Simulation summary

At the r2SCAN+D3(BJ) level, LuHAt2 (P63/mmc) shows a formation enthalpy of -1.26 eV per atom.

According to r2SCAN+rVV10, LaCoIn5 (P4/mmm, no. 123) has a formation enthalpy of -0.35 eV per atom.

According to RPA@r2SCAN, CrGe2 (P6222, no. 180) has a formation enthalpy of 0.07 eV per atom.

According to HSE06+D3(BJ), ZrVBr6 (P-31m, no. 162) has a formation enthalpy of -1.70 eV per atom.

At the DFT (LDA) level, ScAgS2 (P3m1) (remark: doubtful: it includes the strain energy of another functional's geometry) shows a formation enthalpy of -1.30 eV per atom.

At the AM05 level, GaB2NSb2 (P3m1, no. 156) shows a formation enthalpy of 0.12 eV per atom.

At the PET-OMat-S (machine-learned potential) level, Mg2Cd2S3Te (R3m, no. 160) shows a formation enthalpy of -0.87 eV per atom.

According to DFT (LDA), ScIn2SbTe6 (Pm, no. 6) has a formation enthalpy of -0.48 eV per atom.